{"compound": "Si(100)-(2×1):H (one H on each dimer atom) after adsorbing 5.1 HCl per nm²", "system": "removal of one surface atom as SiCl3(g), 1.18 nm² slab cell", "method": "r2SCAN+rVV10", "remark": "not checked against measurements; a rebuilt layer, which a real surface needn't reach; an upper bound", "E_removal (easiest site found, any ligands from the surface) [eV]": 3.10}
{"compound": "initially bare Cu(100), after adsorbing 7.9 I per nm²", "system": "removal of one surface atom as CuI(g), 1.01 nm² cell", "method": "r2SCAN+rVV10", "remark": "not checked against measurements; a rebuilt layer, which a real surface needn't reach; an upper bound", "E_removal (easiest site found, any ligands from the surface) [eV]": 3.08}
{"compound": "initially bare Al(110), after adsorbing 6.7 N per nm²", "system": "removal of one surface atom as Al(g), 0.90 nm² cell", "method": "rev-vdW-DF2//r2SCAN+rVV10", "remark": "not checked against measurements; a rebuilt layer, which a real surface needn't reach; an upper bound", "E_removal (easiest site found, any ligands from the surface) [eV]": 3.82}
{"compound": "initially bare Si0.5Ge0.5(100), with buckled dimers (p(2×2)), after adsorbing 4.9 HCl per nm²", "system": "removal of one surface atom as SiCl4(g), 1.23 nm² slab cell", "method": "r2SCAN+rVV10", "remark": "not checked against measurements; a rebuilt layer, which a real surface needn't reach; an upper bound; one random arrangement of the alloy", "E_removal (easiest site found, any ligands from the surface) [eV]": 2.69}